Simulation summary

crystal & case & functional & remark & cross section at the 1st of 3 maxima in the O K-edge NEXAFS spectrum [Mb] & O K-edge absorption cross section at the 2nd of 3 peaks [Mb] & O K-edge XANES intensity at the top of peak 3 of 3 (as a cross section) [Mb] \\
\hline
amorphous form of InGaZnO4 & O atom (neighbours Ga at 1.79 Å (which has 4 O), Zn at 1.90 Å (5 O), Zn at 2.05 Å (5 O)), pristine, quenched model 3, 1 eV broadening, energies calibrated against the measured ZnO peak & r²SCAN with half a core hole & not checked against measurements; a learned potential made the glass & 0.91 & 0.83 & 0.59 \\